Calculated properties

Q: What does r2SCAN+rVV10 give for the reaction Ru(tmm)(CO)3 → C7H5O3Ru* + H* (by C-H scission; Ru(tmm)(CO)3 = tricarbonyl(trimethylenemethane)ruthenium) at a full inhibitor layer of acetic acid (bound by AcOH → C2H3O2* + ½ H2; 7.4 per nm²), less one molecule per cell, on clean (110) surface of tungsten (supercell area of 1.48 nm²) (remark: not checked against measurements; a lower path may exist)?
A: The transition-state energy (relative to the separated reactants) is 2.72 eV, the activation barrier (from the adsorbed state) is 3.06 eV and the shift of the transition-state energy by the inhibitor (inhibited less uninhibited surface, each at its best site) is 8.50 eV.

Q: What does rev-vdW-DF2//r2SCAN+rVV10 give for the reaction W(CO)6 → W(CO)5* + CO at a full inhibitor layer of (dimethylamino)trimethylsilane (bound by SiMe3(NMe2) + H* → SiC3H9* + C2H7N; 2.8 per nm²), less one molecule per cell, on amorphous SiO₂ surface with an OH density of 4.1 nm⁻² (supercell area of 1.45 nm²) (remark: not checked against measurements; one patch of a glass that a learned potential made; the slab has a lower form)?
A: The transition-state energy (relative to the separated reactants) is 1.20 eV, the activation barrier (from the adsorbed state) is 1.71 eV, the shift of the transition-state energy by the inhibitor (inhibited less uninhibited surface, each at its best site) is 0.49 eV, the reaction energy (from the separated reactants to the adsorbed products) is 0.88 eV and the reaction energy (from the separated reactants to the separated products) is 1.02 eV.